Formula & Symmetry & Case & Method & Effective mass of electrons [m_0] \\
\hline
strontium hafnium titanium oxide Sr$_{3}$HfTi$_{2}$O$_{9}$ & P4/mmm, No. 123 & at 8 GPa & DFT-r2SCAN & 0.65 \\
yttrium aluminum oxide Y$_{3}$AlO$_{6}$ & R3, No. 146 & -3.6% uniaxial strain along [11-20] & DFT-PBE & 0.57 \\
H$_{4}$NF & P6$_{3}$mc, No. 186 & +0.5% biaxial strain in the (0001) plane & DFT-r2SCAN & 0.63 \\
yttrium scandium aluminum nitride YScAl$_{4}$N$_{6}$ & Cm, No. 8 & +0.75% biaxial strain in the (001) plane & DFT-PBE & 0.41 \\